Computed values

We ran GGA-PBEsol on orthorhombic Nb5V5Pd2 intermetallic (Pmma) (superlattice period 2 + 2) and found that its reflectance (589 nm) is 62.26 %, its n(589 nm) is 3.060, its n(193 nm) is 0.926 and its extinction coefficient κ (λ = 193 nm) is 2.392.
When trigonal TiNbC (titanium niobium carbide) (P-3m1) (superlattice period 2 + 2) is calculated with MS-B86bl, the theoretical bandgap is 0.00 eV.
When rhombohedral ordered Mo1.5W1.5Ge (R32) (superlattice period 1 + 1) is calculated with PET-MAD-S 1.6 (machine-learned potential), the elastic-constant Debye temperature TD is 403.4 K.
We ran HSE on trigonal YLu intermetallic (P-3m1) (superlattice period 4 + 4) and found that its near-Fermi-level density of states (DOS, window half-width ≈ 0.4 eV) is 1.393 states/eV per atom.
When hexagonal Mn2Al4GaGe (manganese aluminum gallium germanide) (P-6m2) (superlattice period 1 + 1) is calculated with PBEsol+SOC, the near-Fermi-level density of states (DOS, window half-width ≈ 0.4 eV) is 0.697 states/eV per atom, the highest spin moment of any atom is 0.925 μ_B and the magnitude of the largest atomic orbital magnetic moment is 0.092 μ_B.
When monoclinic CuAuAgIn intermetallic (P21/m) (superlattice period 2 + 2) is calculated with GGA-PBEsol, the near-Fermi-level density of states (DOS, window half-width ≈ 0.4 eV) is 0.316 states/eV per atom.
We ran r²SCAN on tetragonal LaYPt4Ga4 intermetallic (P4mm) (superlattice period 1 + 1) and found that its mean atomic volume is 18.8 Å^3/atom.
We ran r²SCAN on orthorhombic Zr4TaWAu2 intermetallic (Pmma) (superlattice period 2 + 2) and found that its calculated density is 11.86 g/cm^3, its average nearest-neighbor distance is 2.899 angstrom, its lattice parameter a is 4.825 angstrom, its b lattice parameter is 6.753 angstrom, its length of lattice vector c is 9.659 angstrom and its average nearest-neighbor distance around W (CN = 8) is 2.884 angstrom.